compound, space group, system, functional, γ_surf [J m⁻²]
Ru2AgCu3, Amm2, "(110) surface, 4.4 Å film", r2SCAN+SOC, 1.3